{"formula": "perovskite SrIrO3", "sg": "Pnma, orthorhombic", "case": "dilute Al impurity", "xc": "r²SCAN", "remark": "it replaces Ir; with a chemical potential of 0.0 eV for the replaced atom", "heat of solution from its element [eV]": -6.51}
{"formula": "4H-SiC", "sg": "P63mc", "case": "F on C's site next to Sc on Si's site", "xc": "HSE", "binding energy (positive if they attract) (Fermi level at the valence band's top) [eV]": 2.35, "binding energy (positive if they attract) (Fermi level at mid-gap) [eV]": 2.00, "binding energy (positive if they attract) (Fermi level at the conduction band's bottom) [eV]": 1.95, "binding energy (positive if they attract) (between neutral defects) [eV]": 4.38}
{"formula": "cubic Y6Zn23", "sg": "Fm-3m, cubic", "case": "(111) face, terminated by 3 Zn, with Zn beneath", "xc": "r²SCAN", "work function [eV]": 4.3}
{"formula": "La4Rh3", "sg": "I-43d", "case": "dilute Zr solute", "xc": "r²SCAN", "remark": "it replaces La; with a chemical potential of -0.28 eV for the replaced atom", "heat of solution from its element [eV]": 0.08}
{"formula": "monoclinic Pu3Si2", "sg": "P21/c, monoclinic", "case": "(10-1) face, Pu-terminated, with Pu and 2 Si beneath", "xc": "r²SCAN", "surface energy [J/m²]": 1.2}
{"formula": "zinc-blende ZnTe", "case": "migration of the Br interstitial, singly negative", "xc": "r²SCAN", "remark": "this method missed its lab check", "migration barrier (in all three dimensions) [eV]": 0.90}
{"formula": "Cr3N2", "sg": "R-3c", "xc": "r²SCAN", "volume [Å³ per atom]": 10}
{"formula": "cubic Ni2AlO4", "sg": "Fd-3m, cubic", "case": "(100) face, terminated by half a layer of Al, with Ni2O4 beneath", "xc": "r²SCAN", "moment within spheres of topmost atoms (Ni) [μB]": 1.02}
{"formula": "trigonal CaZn2F6", "sg": "P-31m, trigonal", "case": "(10-11) face, F-terminated, with F and Zn beneath, from the bulk band edges", "xc": "HSE", "electron affinity [eV]": 2.6}
{"formula": "As2Se3", "sg": "Pnma", "case": "(101) surface, ending in Se over Se", "xc": "r2SCAN+rVV10", "outer atoms move out from slab middle (Se) [Å]": -0.38}
{"formula": "cubic SrCu3Sn4O12", "sg": "Im-3, cubic", "xc": "r²SCAN", "nearest neighbours (Cu–O) [Å]": 1.98, "nearest neighbours (Sn–O) [Å]": 2.07, "nearest neighbours (Sr–O) [Å]": 2.73}
{"formula": "samsonite (Ag4MnSb2S6)", "case": "(001) face, S-terminated, with Sb beneath", "xc": "r²SCAN", "moment within spheres of topmost atoms (Mn) [μB]": 4.24}
{"formula": "half-Heusler DyNiBi", "case": "V(Bi), in the growth that favours it most", "xc": "r2SCAN with HSE06 band edges", "formation energy with Fermi level in mid gap [eV]": 3.60}
{"formula": "ZnMn4O8", "sg": "R-3m", "case": "(0001) surface, ending in half a plane of Zn over 4 O", "xc": "r²SCAN", "outer atoms move out from slab middle (Zn) [Å]": -0.02}
{"formula": "cubic LaRh3B", "sg": "Pm-3m, cubic", "case": "(110) face, terminated by half a layer of Rh, with LaRhB beneath", "xc": "r²SCAN", "tensile surface stress averaged over directions [N/m]": 2.1}
{"formula": "tavorite V(PO4)F", "case": "(110) face, terminated by half a layer of V, with O beneath", "xc": "r2SCAN+U", "surface energy [J/m²]": 0.9}